First-principles data

Formula & System & Method & Remark & Isotropic ²⁵Mg hyperfine coupling a [MHz] & Axial ²⁵Mg hyperfine coupling b (A∥ = a + 2b) [MHz] \\
\hline
B1 MgO & boron dopant on a magnesium site adjacent to the oxygen vacancy, charge 0, spin 1/2, about Cs symmetry, nucleus: Mg with 5 O at 2.04 to 2.11 Å, 3.9 Å from the atom with the most spin & DD-PBE0 on HSE06 geometries & the isotropic part lacks core polarization & -25.0 & -1.62 \\
wurtzite AlN & boron dopant on an aluminum site adjacent to a magnesium dopant on an aluminum site, charge 0, spin 1/2, about Cs symmetry, nucleus: Mg with 4 N at 2.02 to 2.12 Å, part of the defect, 3.08 Å from the atom with the most spin & PBEsol on HSE06 geometries & the isotropic part lacks core polarization & -0.08 & -0.09 \\